First-principles data

Within r2SCAN meta-GGA, fcc Cu Σ5 (001) twist grain boundary containing Au (substituting for Cu 1.1 Å from the boundary plane, one solute atom per 0.64 nm²) (remark: this method missed its lab check) is found to have a segregation energy from a substitutional site in bulk Cu (negative if bound) of -0.28 eV. Within r2SCAN meta-GGA, an O atom (bonded to 3 Ga and 1 Zn at 1.85 to 2.45 Å) in amorphous gallium-zinc oxide (5:1 Ga:Zn) (defect-free, quenched sample 3) (remark: such values missed their lab check; a learned potential made the glass) is found to have a quadrupole coupling C_Q of ¹⁷O of 3.94 MHz and a field-gradient asymmetry η of 0.19. Within r2SCAN meta-GGA, an In atom (bonded to 5 O; 3.90 Å from the defect) at an O vacancy (charge +2; the missing O was bonded to 1 In and 3 Ga; nearest metals Ga at 1.8 Å, Ga at 2.3 Å, In at 2.8 Å, Ga at 3.2 Å and Ga at 3.5 Å) in amorphous indium-gallium oxide (1:2 In:Ga) (remark: not checked against measurements; a learned potential made the glass; without the cell's charged background, about 0.2 eV higher per unit of positive charge; with the core hole its sign may differ) is found to have an initial-state In 1s binding-energy shift (relative to its element's mean in the defect-free film) of 0.25 eV and an initial-state In 1s binding-energy shift (relative to the same atom without the defect) of -0.14 eV. the surface step MoF₆* + Si* → MoF₅* + SiF* on an Mo(321) slab carrying 5.4 preadsorbed Si atoms per nm² (1.11 nm² cell) was studied in harmonic transition-state theory on optB88-vdW//rev-vdW-DF2 (remark: the same calculation in rev-vdW-DF2 missed its lab check on clean surfaces' barriers; the barrier may be too low, as DFT didn't follow the whole path; DFT didn't follow the whole path; may be too fast, as any rise to the separated fragments isn't counted), where its log10 of the forward rate constant in s⁻¹ (200 °C, per site at unit coverages) equals 7.3, its log10 of the forward rate constant in s⁻¹ (300 °C, per site at unit coverages) equals 8.3 and its log10 of the forward rate constant in s⁻¹ (400 °C, per site at unit coverages) equals 9.0. Within r2SCAN meta-GGA, an O atom (bonded to 3 In and 1 Zn at 1.92 to 2.47 Å) in amorphous indium-zinc oxide (2:1 In:Zn) (defect-free, quenched sample 5) (remark: such values missed their lab check; a learned potential made the glass) is found to have a quadrupole coupling C_Q of ¹⁷O of 1.16 MHz and a field-gradient asymmetry η of 0.45. A chlorine–titanium defect pair (Cl_C–Ti_Si) in 4H-SiC (4H polytype, charge 0, spin 1/2, on the quasi-cubic site of C and the quasi-cubic site of Si, about Cs symmetry, nucleus: C with 4 Si at 1.87 to 1.89 Å, 4.05 Å from the atom with the most spin, mean of 2 alike) was studied in r2SCAN on HSE06 geometries (remark: the ground state is unsure), where its net spin on the atom (in its Voronoi cell) equals 0.011 electrons. Within one-shot HSE06 on r2SCAN+rVV10 orbitals and geometries, a free-standing (100) film of 6 cation layers cut from non-polar orthorhombic (Pbcn) ZrO2 (indexed on a 5.0 × 5.6 × 5.2 Å cell, with 2 H2O taken up on each face per 29 Å² cell) (remark: not checked against measurements; the Pbcn crystal isn't quite a minimum; the bare film is only metastable; sensitive to the arrangement of H) is found to have a change in ionisation energy from the bare film (from the bulk band edge, mean of both faces) of -1.66 eV. Within r2SCAN on r2SCAN+rVV10 geometries, the reaction Si-C + CH3OH → Si-OCH3 + H-C of one molecule with one Si-C bond in amorphous SiBCN with 8 at.% H (Si₂₈B₂₄N₅₄C₈H₁₀ model) (mean over 3 typical bonds) (remark: barely checked against measurements; the glass is a bond-switching model; this glass's gap and easiest reactions may be those of defects; probably about 0.2 eV too low, to judge by coupled cluster on molecules; many such bonds gave no path; at some sites the attacked bond doesn't fully break) is found to have a transition-state energy (relative to the free gas and the empty glass) of 4.24 eV. An O atom (bonded to 2 Ga and 2 Zn; 3.50 Å from the defect) at an O vacancy (charge +2; the missing O was bonded to 2 Ga and 1 Zn; nearest metals Ga at 2.5 Å, Zn at 2.7 Å, Ga at 2.7 Å, Ga at 2.9 Å and Ga at 3.1 Å) in amorphous phase of In-Ga-Zn-O with 1:2:1 cation stoichiometry was studied in HSE06 on r2SCAN geometries (remark: such values missed their lab check; a learned potential made the glass), where its quadrupole coupling C_Q of ¹⁷O equals -2.89 MHz. Within r2SCAN+rVV10, a single Zr adatom on Ru(0001), with a full layer of H in fcc hollows is found to have a distance to the nearest H atom (at its lowest site) of 2.10 Å, a height above the clean surface's outermost atom (at its lowest site) of 0.92 Å, a Bader charge (at its lowest site) of 1.45 e and a magnitude of its Hirshfeld spin moment (at its lowest site) of 0.00 μB. Within TASK, oxygen-vacancy–hydrogen complex near the interface of an amorphous La₂O₃ film on amorphous SiO₂ (6.1 Å into the amorphous La2O3 from interface 1) (remark: one site in one model; a metastable level in HSE06; the passivant doesn't stay bonded at the defect; includes a wider rearrangement of the stack; its depth differs with its charge; the same calculation in HSE06 missed its lab check) is found to have a transition level above valence band of amorphous La2O3 (+2/+1) of 1.34 eV. gaseous Ru(CO)(PMe3) (name: carbonyl(trimethylphosphine)ruthenium) was studied in binary-encounter-Bethe (BEB) theory on G0W0 levels//ωB97X-D3(BJ) (remark: not checked against measurements; a ground state's spin is unsure), where its peak total electron-impact ionization cross section equals 26.5 Å² and its electron energy at the peak of the ionization cross section equals 68 eV. A Si dangling bond (backed by two Si and one Ge, a centre of the Pb family) with Sb in place of the Si near the interface of SiO2 on Si0.75Ge0.25(001) strained to Si (0.9 Å into the Si0.75Ge0.25 from interface 1) was studied in r2SCAN meta-GGA (remark: one site in one model; shallow levels aren't counted), where its stable charge across the gap of Si0.75Ge0.25 equals 0.00 e. A Zn atom (bonded to 4 O; 3.46 Å from the defect) at an O vacancy holding two H (charge 0; as two H on metals; the missing O was bonded to 1 In, 1 Ga and 2 Zn; nearest metals Ga at 1.8 Å, Zn at 2.1 Å, In at 2.4 Å, Zn at 2.6 Å and Ga at 3.3 Å) in amorphous phase of In-Ga-Zn-O with 1:1:4 cation stoichiometry was studied in r2SCAN meta-GGA (remark: such values missed their lab check; a learned potential made the glass), where its quadrupole coupling C_Q of ⁶⁷Zn equals -19.7 MHz and its field-gradient asymmetry η equals 0.60. Within r2SCAN meta-GGA, an aluminum–hydrogen defect pair (Al_Ti–Hᵢ) in rutile (TiO₂) (charge 0, C1 symmetry, atom: the defect's H, with 1 O and 1 Ti as neighbours) (remark: the perfect host has unstable modes in r2SCAN) is found to have an on-site force constant (stiffest axis, with all other atoms held) of 44.1 eV/Å², an on-site force constant (middle axis, with all other atoms held) of 4.03 eV/Å², an on-site force constant (softest axis, with all other atoms held) of 2.09 eV/Å² and a harmonic zero-point energy with H less that with D of 93 meV. Within HSE06 hybrid DFT, a strontium–yttrium defect pair (Sr_Hf–Y_Hf) in orthorhombic hafnium oxide (HfO₂) (Pca2₁) (charge 0, spin 1/2, about C1 symmetry, nucleus: Sr with 8 O at 2.33 to 2.86 Å, part of the defect, 2.47 Å from the atom with the most spin) (remark: a lower, rearranged state exists; the electron may be partly the host's own; the isotropic part lacks core polarization) is found to have a principal ⁸⁷Sr hyperfine value (smallest in size) of -0.43 MHz, a principal ⁸⁷Sr hyperfine value (middle in size) of 1.40 MHz and a principal ⁸⁷Sr hyperfine value (largest in size) of 1.44 MHz. Within LAK ΔSCF on r2SCAN geometries, an Al atom (bonded to 5 O at 1.82 to 2.11 Å and 1 N at 2.00 Å; bonded to the added O; 2.0 Å into the amorphous Al2O3 from the electrode's outer plane) at interstitial O (1.9 Å into the amorphous Al2O3 from the electrode's outer plane) in a stack of TiN(001)/amorphous Al₂O₃/TiN(001) (remark: atoms' shifts narrowly missed their lab check; one small model of the interface; the stack has a lower, rebuilt form; includes a wider rearrangement of the stack; the frozen core made Al's shifts 12% off in test molecules) is found to have a core-level Al 2p binding-energy shift (relative to the same atom without the defect) of -0.53 eV. the gas-phase dissociation BMe2Ph⁻ → BMePh + CH3⁻ was studied in ωB97M-V//ωB97X-D3(BJ) (remark: not checked against measurements; more diffuse functions might bind the anion more), where its dissociation energy at 0 K equals 4.48 eV. the aqueous cleavage of the Si-H bond of Si(OH)-H on an edge of a ten-atom cage cut from silicon and capped with H, as on a (100) face (a cluster model of silicon) by acid hydrolysis with H3O⁺ (3 further explicit waters, etchant at 1 mol/L, direct path with no adduct) was studied in r2SCAN-D4/SMD//B3LYP-D4 (remark: this method missed its lab check; the change with temperature is unreliable; probably too high, as the hydronium must stay beside the bond), where its log10 of the Eyring rate per bond in s⁻¹ (80 °C, 1 mol/L of etchant) equals -4.5 and its log10 of the Eyring rate per bond in s⁻¹ (160 °C, 1 mol/L of etchant) equals -3.0. Within r2SCAN+rVV10, a rock-salt CaO supercell with 1 of its 16 Ca atoms replaced by Ba (stress-free, space group Im-3m, pseudocubic axes a ≤ b ≤ c) (remark: not checked against measurements) is found to have a lattice constant a of 4.833 Å, a lattice constant b of 4.833 Å, a lattice constant c of 4.833 Å and a volume per formula unit of 28.23 Å³. A free-standing 1.16 nm thick (110) film of Ta2Si (I4/mcm) (11 atomic layers, both faces Ta-terminated and cut 0.75 Å above the next Si layer, 300 K, current along [001]) was studied in PBEsol on rescaled r2SCAN geometries (remark: not checked against measurements), where its ballistic conductance per width (Fermi level shifted by -0.2 eV) equals 8.68 G₀/nm, its ballistic conductance per width (Fermi level shifted by -0.1 eV) equals 9.78 G₀/nm, its ballistic conductance per width (Fermi level shifted by +0.1 eV) equals 10.0 G₀/nm and its ballistic conductance per width (Fermi level shifted by +0.2 eV) equals 8.93 G₀/nm. Within ωB97M-V//ωB97X-D3(BJ), the gas-phase dissociative electron attachment e⁻ + Ni(CO)3(NCMe) → Ni(CO)2(NCMe)⁻ + CO (NCMe: acetonitrile) (remark: not checked against measurements; the double hybrid and the other functionals disagree) is found to have a thermochemical threshold energy at 0 K of 0.67 eV. a Si vacancy near the interface of Al2O3 on 4H-SiC(0001) (4.0 Å into the 4H-SiC from interface 2, the C face, (000-1), of 4H-SiC against Al2O3, at a site bonded to 4 C) was studied in HISS (remark: one site in one model; the defect moves or rebonds away from this site; includes a wider rearrangement of the stack; involves a charge that breaks a bond of the interface's own; a broken-symmetry spin state; the same calculation in HSE06 missed its lab check), where its effective correlation energy U (charge 0) equals -0.10 eV. Within r2SCAN ΔSCF on r2SCAN+rVV10 geometries, a C atom (bonded to H, 2 C and Pt, and to Al of the surface) of intact adsorbed Pt(MeCp)Me3 on Al₂O₃ (amorphous, 7.2 surface F per nm²) (coverage 0.90 per nm²) (remark: its lab check passed, but had no case like this; one small patch, and a learned potential made the glass; the surface is metastable, as it has a lower form) is found to have a core-level C 1s binding energy (from the vacuum level of the adsorbate-free surface, calibrated to one measured line) of 290.77 eV.